{"formula": "clean (111) facet of Cu", "case": "(cyclopentadienyl)tris(dimethylamido)hafnium adsorbed on a full inhibitor layer of 3-hexyne (bound by hexyne → C6H9* + ½ H2; 2.7 per nm²), 1.48 nm² of surface per supercell", "xc": "transition-state theory on rev-vdW-DF2//r²SCAN+rVV10", "remark": "not checked against measurements; the inhibitors move aside, over an unknown barrier; with estimated vibrations", "150 °C rate constant for desorption as the intact molecule, as log10(k/s⁻¹)": 11.8}
{"formula": "amorphous SiO2 with 4.1 OH per 100 Å² of surface", "case": "MoO2Cl2 adsorbed on a full inhibitor layer of butyl(dimethylamino)dimethylsilane (bound by SiMe2(nBu)(NMe2) + H* → SiC6H15* + C2H7N; 2.1 per nm²), 1.45 nm² of surface per supercell", "xc": "transition-state theory on ωB97M-V//r²SCAN+rVV10", "remark": "not checked against measurements; one patch of a glass that a learned potential made; the slab has a lower form; with estimated vibrations", "250 °C rate constant for desorption as the intact molecule, as log10(k/s⁻¹)": 12.3}
{"formula": "amorphous HfO2 with 6.7 OH per 100 Å² of surface", "case": "tetrakis(dimethylamido)hafnium adsorbed on a full inhibitor layer of acetylacetone (enol) (bound by Hacac + OH* → C5H7O2* + H2O; 3.3 per nm²), 1.19 nm² of surface per supercell", "xc": "transition-state theory on optB88-vdW//r²SCAN+rVV10", "remark": "not checked against measurements; one patch of a glass that a learned potential made; with estimated vibrations", "150 °C rate constant for desorption as the intact molecule, as log10(k/s⁻¹)": 8.5, "250 °C rate constant for desorption as the intact molecule, as log10(k/s⁻¹)": 10.5, "350 °C rate constant for desorption as the intact molecule, as log10(k/s⁻¹)": 11.9}
{"formula": "bare Ru(0001)", "case": "tricarbonyl(1,3-cyclohexadiene)ruthenium adsorbed on a full inhibitor layer of butanal (bound by butanal → C4H7O* + ½ H2; 3.8 per nm²), 1.57 nm² cell", "xc": "transition-state theory on rev-vdW-DF2//r²SCAN+rVV10", "remark": "not checked against measurements; with estimated vibrations", "150 °C rate constant for desorption as the intact molecule, as log10(k/s⁻¹)": 11.9}
{"formula": "bare W(110)", "case": "bis(tert-butylimido)bis(dimethylamido)molybdenum adsorbed on a full inhibitor layer of pyridine (bound by pyridine → C5H4N* + ½ H2; 4.7 per nm²), 1.48 nm² cell", "xc": "transition-state theory on r²SCAN+rVV10", "remark": "not checked against measurements; with estimated vibrations", "150 °C rate constant for desorption as the intact molecule, as log10(k/s⁻¹)": 12.2}
{"formula": "H-passivated Si(100)-2×1 with each dimer atom bonded to one H", "case": "tricarbonyl(trimethylenemethane)ruthenium adsorbed on a full inhibitor layer of butylphosphonic acid (bound by BuPO3H2 + H* → PC4H10O3* + H2; 5.1 per nm²), 1.18 nm² of surface per supercell", "xc": "transition-state theory on HSE06-D3(BJ)//r²SCAN+rVV10", "remark": "not checked against measurements; with estimated vibrations", "150 °C rate constant for desorption as the intact molecule, as log10(k/s⁻¹)": 12.5}
{"formula": "amorphous Al2O3 with 7.2 OH per 100 Å² of surface", "case": "tetrakis(dimethylamido)hafnium adsorbed on a full inhibitor layer of acetic acid (bound by AcOH + OH* → C2H3O2* + H2O; 5.4 per nm²), 1.11 nm² of surface per supercell", "xc": "transition-state theory on r²SCAN+rVV10", "remark": "not checked against measurements; one patch of a glass that a learned potential made; the reference layer relaxed to a lower form; the slab has a lower form; with estimated vibrations", "150 °C rate constant for desorption as the intact molecule, as log10(k/s⁻¹)": 11.6}
{"formula": "bare C54-TiSi2(001)", "case": "tricarbonyl(trimethylenemethane)ruthenium adsorbed on a full inhibitor layer of acetic acid (bound by AcOH → C2H3O2* + H*; 3.2 per nm²), less one molecule per cell,, 1.57 nm² cell", "xc": "transition-state theory on r²SCAN+rVV10", "remark": "not checked against measurements; the slab has a lower form; with estimated vibrations", "150 °C rate constant for desorption as the intact molecule, as log10(k/s⁻¹)": 12.1}
{"formula": "β-Si3N4(0001) with surface group densities of 6.0 nm⁻² (OH) and 6.0 nm⁻² (NH)", "case": "tetrakis(dimethylamido)hafnium adsorbed on a full inhibitor layer of bis(dimethylamino)dimethylsilane (bound by SiMe2(NMe2)2 + H* → SiC4H12N* + C2H7N; 2.0 per nm²), 1.50 nm² of surface per supercell", "xc": "transition-state theory on ωB97M-V//r²SCAN+rVV10", "remark": "not checked against measurements; the slab has a lower form; with estimated vibrations", "150 °C rate constant for desorption as the intact molecule, as log10(k/s⁻¹)": 12.8}
{"formula": "amorphous MoO3, OH coverage 4.1 nm⁻² (native MoOx model)", "case": "MoCl5 adsorbed on a full inhibitor layer of 3-hexyne (bound by hexyne + H* → C6H11*; 2.7 per nm²), less one molecule per cell,, 1.46 nm² of surface per supercell", "xc": "transition-state theory on rev-vdW-DF2//r²SCAN+rVV10", "remark": "not checked against measurements; one patch of a glass that a learned potential made; with estimated vibrations", "250 °C rate constant for desorption as the intact molecule, as log10(k/s⁻¹)": 12.4}
{"formula": "bare TiN(100)", "case": "bis(tert-butylimido)bis(dimethylamido)molybdenum adsorbed on a full inhibitor layer of 3-hexyne (bound by hexyne → C6H9* + ½ H2; 2.8 per nm²), 1.78 nm² cell", "xc": "transition-state theory on r²SCAN+rVV10", "remark": "not checked against measurements; its electronic state is in doubt; with estimated vibrations", "150 °C rate constant for desorption as the intact molecule, as log10(k/s⁻¹)": 11.7}
{"formula": "2×1 reconstruction of the Si0.5Ge0.5 (100) surface terminated with one hydrogen per dimerized atom", "case": "(dimethylamino)trimethylsilane adsorbed, 1.22 nm² of surface per supercell", "xc": "transition-state theory on rev-vdW-DF2//r²SCAN+rVV10", "remark": "not checked against measurements; one random arrangement of the alloy", "150 °C rate constant for desorption as the intact molecule, as log10(k/s⁻¹)": 12.6}
{"formula": "clean (110) facet of Mo", "case": "tricarbonyl(cycloheptatriene)molybdenum adsorbed on a full inhibitor layer of (dimethylamino)trimethylsilane (bound by SiMe3(NMe2) → SiC5H14N* + ½ H2; 2.0 per nm²), 1.54 nm² of surface per supercell", "xc": "transition-state theory on optB88-vdW//r²SCAN+rVV10", "remark": "not checked against measurements; it binds more strongly between the inhibitors; with estimated vibrations", "150 °C rate constant for desorption as the intact molecule, as log10(k/s⁻¹)": 10.5, "250 °C rate constant for desorption as the intact molecule, as log10(k/s⁻¹)": 11.9, "350 °C rate constant for desorption as the intact molecule, as log10(k/s⁻¹)": 12.9}
{"formula": "amorphous WO3 with 4.1 OH per nm² (a model of tungsten's native oxide)", "case": "tricarbonyl(trimethylenemethane)ruthenium adsorbed on a full inhibitor layer of trimethoxy(propyl)silane (bound by Si(nPr)(OMe)3 + H* → SiC5H13O2* + CH4O; 2.0 per nm²), 1.46 nm² cell", "xc": "transition-state theory on optB88-vdW//r²SCAN+rVV10", "remark": "not checked against measurements; one patch of a glass that a learned potential made; with estimated vibrations", "150 °C rate constant for desorption as the intact molecule, as log10(k/s⁻¹)": 10.2, "250 °C rate constant for desorption as the intact molecule, as log10(k/s⁻¹)": 11.6, "350 °C rate constant for desorption as the intact molecule, as log10(k/s⁻¹)": 12.5}
{"formula": "hydroxylated m-ZrO2(-111) slab carrying 4.5 bridging OH per nm²", "case": "bis(ethylcyclopentadienyl)ruthenium adsorbed on a full inhibitor layer of 3-hexyne (bound by hexyne + H* → C6H11*; 3.0 per nm²), less one molecule per cell,, 1.33 nm² of surface per supercell", "xc": "transition-state theory on rev-vdW-DF2//r²SCAN+rVV10", "remark": "not checked against measurements; the reference layer relaxed to a lower form; with estimated vibrations", "150 °C rate constant for desorption as the intact molecule, as log10(k/s⁻¹)": 12.1}
{"formula": "clean (0001) facet of Co", "case": "tricarbonyl(trimethylenemethane)ruthenium adsorbed on a full inhibitor layer of acetylacetone (enol) (bound by Hacac → C5H7O2* + ½ H2; 2.7 per nm²), 1.47 nm² of surface per supercell", "xc": "transition-state theory on optB88-vdW//r²SCAN+rVV10", "remark": "not checked against measurements; with estimated vibrations", "150 °C rate constant for desorption as the intact molecule, as log10(k/s⁻¹)": 11.4, "250 °C rate constant for desorption as the intact molecule, as log10(k/s⁻¹)": 12.6}